1. ruthenium(III) iodide (P63/mcm): LDA N(E) within ~0.2 eV of EF 0.962 states/eV per atom
2. L12 Co3Ti: PBEsol (remark: doubtful) N(E) within ~0.2 eV of EF 1.385 states/eV per atom, spin polarisation near the Fermi level -35.98 %
3. Mg2Ni2Si3 (C2/m), at 8 GPa: SCAN N(E) within ~0.2 eV of EF 0.268 states/eV per atom
4. MgPb2Se4Zn (Pmmm), on the lattice of Pb2CdZnSe4: r2SCAN N(E) within ~0.2 eV of EF 0.130 states/eV per atom
5. Nd2NiO4 (I4/mmm): HSE06 (remark: doubtful: the run may have ended in a false, metastable or unconverged electronic or spin state) N(E) within ~0.2 eV of EF 0.696 states/eV per atom, spin polarisation near the Fermi level 100 %
6. Hf3Pt (Pm-3n): LDA N(E) within ~0.2 eV of EF 1.079 states/eV per atom
7. PtTi8 (I4/mmm): PBEsol N(E) within ~0.2 eV of EF 1.761 states/eV per atom
8. Al2Au2C3 (R3m), at 3 GPa: r²SCAN+D4 N(E) within ~0.2 eV of EF 0.380 states/eV per atom
9. AgAuHf (I4mm): TM N(E) within ~0.2 eV of EF 0.514 states/eV per atom, avg. Fermi velocity vF 2.411 10⁵ m/s
10. B4Cr2Nb (Immm): PBEsol N(E) within ~0.2 eV of EF 0.666 states/eV per atom
11. Pt3ReSc2Si4 (P-4m2), on the lattice of Y2RePt3Si4: r2SCAN N(E) within ~0.2 eV of EF 0.387 states/eV per atom
12. Cu2PbSb2Sr (P-3m1): HSE06 N(E) within ~0.2 eV of EF 0.079 states/eV per atom, Hill shear modulus 30.77 GPa, modulus of elasticity (Hill average) 77.31 GPa, elastic tensor component C11 112.2 GPa, elastic tensor component C12 41.13 GPa, elastic tensor component C13 32.00 GPa
13. C2Ge2TiW3 (P3m1): rMS-RPBEl N(E) within ~0.2 eV of EF 0.374 states/eV per atom
14. Ag2Pd3 (P4/mmm): r²SCAN+SOC N(E) within ~0.2 eV of EF 0.728 states/eV per atom
15. PtTaNbTe6 (Cm), -1.5% biaxial strain in the (001) plane: r²SCAN+rVV10 N(E) within ~0.2 eV of EF 0.224 states/eV per atom, strain energy Es 3.004 meV/atom, average in-plane normal stress (+ tensile, − compressive) -1.197 GPa
16. Al3Cu2Sc (P6/mmm): PBEsol N(E) within ~0.2 eV of EF 0.290 states/eV per atom, Hill shear modulus 78.06 GPa, modulus of elasticity (Hill average) 189.3 GPa, elastic tensor component C11 199.0 GPa, elastic tensor component C12 51.48 GPa, elastic tensor component C13 63.97 GPa
17. TaW2Ru (Fm-3m): r²SCAN+SOC N(E) within ~0.2 eV of EF 0.821 states/eV per atom, avg. Fermi velocity vF 3.503 10⁵ m/s
18. FeGeIr2 (Fm-3m): r2SCAN N(E) within ~0.2 eV of EF 1.025 states/eV per atom, avg. Fermi velocity vF 3.001 10⁵ m/s, spin polarisation near the Fermi level -39.37 %, maximum spin magnetic moment on a single atom 3.247 μ_B
19. barium digermanide (P-3m1): LDA (VWN)+SOC N(E) within ~0.2 eV of EF 0.142 states/eV per atom
20. Hf2Pd3Au4 (C2/m): r²SCAN+D3(BJ)-ATM N(E) within ~0.2 eV of EF 0.298 states/eV per atom
21. AgNi3SbSn2 (Cm), at 16 GPa: WC N(E) within ~0.2 eV of EF 0.406 states/eV per atom
22. AlAu4GaLa2Zn2 (C222), +1.8% shear strain between [100] and [010]: r²SCAN+SOC (remark: doubtful: the k-mesh, or the interpolation on it, may be too coarse) N(E) within ~0.2 eV of EF 0.592 states/eV per atom
23. tin ditelluride (P-3m1): PBEsol+D3(BJ) N(E) within ~0.2 eV of EF 0.561 states/eV per atom, avg. Fermi velocity vF 8.364 10⁵ m/s
24. AgIn2Zn (R-3m), +2.4% biaxial strain in the (0001) plane: HSE06 (remark: doubtful: the k-mesh, or the interpolation on it, may be too coarse) N(E) within ~0.2 eV of EF 0.292 states/eV per atom, avg. Fermi velocity vF 10.47 10⁵ m/s
25. 1T-palladium diselenide, started as C2/m: BLYP N(E) within ~0.2 eV of EF 0.411 states/eV per atom, avg. Fermi velocity vF 5.402 10⁵ m/s
26. La4AsPTe2 (Pmm2), -3% biaxial strain in the (001) plane, other dimensions held: HSE06 N(E) within ~0.2 eV of EF 0.258 states/eV per atom, strain energy Es 29.40 meV/atom, average in-plane normal stress (+ tensile, − compressive) -5.392 GPa
27. Co4NbRu (F-43m), +0.75% biaxial strain in the (111) plane: rSCAN N(E) within ~0.2 eV of EF 0.787 states/eV per atom, spin polarisation near the Fermi level -36.55 %, maximum spin magnetic moment on a single atom 1.843 μ_B
28. AlGaNi3W (P4mm): PBEsol N(E) within ~0.2 eV of EF 0.620 states/eV per atom
29. CuMoNi2 (P4/mmm): LDA N(E) within ~0.2 eV of EF 0.735 states/eV per atom, avg. Fermi velocity vF 3.688 10⁵ m/s
30. RuSi2 (P4/mmm): HSE06 N(E) within ~0.2 eV of EF 0.177 states/eV per atom, avg. Fermi velocity vF 5.059 10⁵ m/s
31. InNi2 (Cmcm): LDA N(E) within ~0.2 eV of EF 0.732 states/eV per atom
32. Er2TeS (R-3m): HSE06 N(E) within ~0.2 eV of EF 0.247 states/eV per atom, spin polarisation near the Fermi level 5.08 %, maximum spin magnetic moment on a single atom 2.995 μ_B